Calculated properties

Li3AuO3 (P42/mnm) | r²SCAN | zz component of the Au electric-field-gradient tensor in its principal axis system: 12.2 ×10²¹ V/m² | η$_{Q}$(Au): 0.55 | absolute value of eQV_zz/h at the gold nucleus: 161 MHz | highest Au NQR frequency: 84.4 MHz
Rh(100) [Fm-3m]/In$_{2}$O$_{3}$(100) [Ia-3] interface | r2SCAN+rVV10 (remark: this method failed a lab check: work of separation) | work of separation per unit area: 1.67 J m-2
Mg$_{5}$Te$_{4}$Se (P3m1), electrons | r2SCAN with spin–orbit coupling | thermoelectric power at 300 K and a carrier density of 1e+18 cm⁻³: -343 μV/K | thermoelectric power at 300 K and a carrier density of 1e+19 cm⁻³: -149 μV/K | thermoelectric power at 300 K and a carrier density of 1e+20 cm⁻³: -22 μV/K
Mg$_{3}$ZrIr$_{4}$ (Im-3m) | r²SCAN | η$_{Q}$(Ir): 0.00 | absolute value of eQV_zz/h at the iridium nucleus: 226 MHz | highest Ir NQR frequency: 113 MHz
Fe5CoRh2 (I4/mmm) | r2SCAN with spin–orbit coupling | MAE/V: -0.18 MJ/m³ | anisotropy energy E$_{ani}$: -0.019 meV per magnetic atom
MgMn2SnO6 (R3) | r2SCAN+U | u$_{rms}$ of O along c at 298 K: 0.076 Å | square root of the mean-square displacement (MSD) of O along an axis normal to c at 298 K: 0.072 Å
SrOsO$_{3}$ (C2/m) | r²SCAN | zz component of the Os electric-field-gradient tensor in its principal axis system: 68.1 ×10²¹ V/m² | η$_{Q}$(Os): 0.03
Cd$_{3}$BeTe$_{4}$ (P-43m), V$_{Cd}$ center | HSE (remark: further charges may be stable) | E(2+/0) - E$_{VBM}$: 0.19 eV
orthorhombic magnesium tin nitride, Co$_{Sn}$ center | r2SCAN with HSE06 band edges | E(2+/+) - E$_{VBM}$: 0.17 eV | E$_{CBM}$ - E(0/-): 0.43 eV
TaNi$_{2}$Pt (I-4m2) | r²SCAN | zz component of the Pt electric-field-gradient tensor in its principal axis system: -4.59 ×10²¹ V/m² | η$_{Q}$(Pt): 0.00
ZrIr$_{3}$(100) [Pm-3m] on PbS(100) [Fm-3m] | r2SCAN+rVV10 with HSE06 band edges (remark: this method failed a lab check: a barrier's change between two metals on one substrate) | electron barrier height: 0.11 eV
TlAgSe (Pnma) | GW (G₀W₀@r2SCAN) | calculated E$_{gap}$: 1.27 eV
Ge$_{5}$Te$_{4}$S (Imm2) | r2SCAN with spin–orbit coupling (remark: The undoped crystal's own electrons and holes change the coefficient by 10 μV/K or more up to 10¹⁹ per cm³ at 600 K and up to 10¹⁹ at 900 K, and the second set's often at heavier doping and lower temperature too. Those values hang on the gap, and on giving electrons and holes the same relaxation time. r2SCAN usually makes a gap too narrow) | thermoelectric power of the undoped crystal parallel to the c axis at 900 K: 37 μV/K
LiGaCl$_{4}$ (lithium tetrachlorogallate) (P2$_{1}$/c) | r²SCAN | Fröhlich coupling constant α for holes: 9.07
BaIr6Al12 (R-3m) | r²SCAN | zz component of the Ir electric-field-gradient tensor in its principal axis system: -9.23 ×10²¹ V/m² | η$_{Q}$(Ir): 0.68
BaCu (Pnma) | r²SCAN | density of states at the Fermi level: 0.43 per eV per atom | γ$_{bare}$: 2.02 mJ/(mol K²)
Ba2LuBiO6 (R-3) | r²SCAN | polaron effective mass m$_{p}$* (holes): 4.3 m0
Nb$_{14}$RhIr (Cmmm) | r²SCAN | zz component of the Ir electric-field-gradient tensor in its principal axis system: 24.6 ×10²¹ V/m² | η$_{Q}$(Ir): 0.32 | absolute value of eQV_zz/h at the iridium nucleus: 486 MHz | highest Ir NQR frequency: 247 MHz
NaYMnBr$_{6}$ (P-31c) | r2SCAN with spin–orbit coupling | μ$_{orb}$ of Mn (spins ∥ c): 0.012 μB | Mn orbital moment for magnetization along [1 −1 0]: 0.012 μB
MnSiN$_{2}$ (manganese silicon nitride) (Pna2$_{1}$) | r²SCAN | lowest magnon propagation speed: 19 km s⁻¹
Bi$_{3}$AsSe$_{3}$ (P2$_{1}$/m), holes | r2SCAN with spin–orbit coupling (remark: The undoped crystal's own electrons and holes change the coefficient by 10 μV/K or more up to 10¹⁹ per cm³ at 300 K, up to 10²⁰ at 600 K and up to 10²⁰ at 900 K, and the second set's often at heavier doping and lower temperature too. Those values, of which some even have their sign reversed, hang on the gap, and on giving electrons and holes the same relaxation time. r2SCAN usually makes a gap too narrow. HSE06 gives these bands a gap of 0.04 eV) | largest ratio of power factor to scattering time at 300 K: 11 ×10¹⁰ W/(m K² s) | largest ratio of power factor to scattering time at 600 K: 35 ×10¹⁰ W/(m K² s) | largest ratio of power factor to scattering time at 900 K: 57 ×10¹⁰ W/(m K² s)
1L-BiOBr/TiTe$_{2}$ interface | r2SCAN+rVV10 with HSE06 band edges (remark: this method failed a lab check: a barrier's change between two contacts, against spectra) | electron barrier height: 0.041 eV
Hf$_{2}$Ru$_{3}$Sb$_{2}$ (R3m) | HSE06 with spin–orbit coupling | intrinsic a-axis thermopower at 600 K: 718 μV/K | intrinsic a-axis thermopower at 900 K: 519 μV/K | thermoelectric power of the undoped crystal parallel to the c axis at 600 K: 651 μV/K | thermoelectric power of the undoped crystal parallel to the c axis at 900 K: 450 μV/K
Fe5Si (P-3m1) | r2SCAN with spin–orbit coupling | MAE/V: 1.19 MJ/m³ | anisotropy energy E$_{ani}$: 0.10 meV per magnetic atom | μ₀H_a: 1.4 T | κ (magnetic hardness): 0.58 | upper limit of the energy product: 871 kJ/m³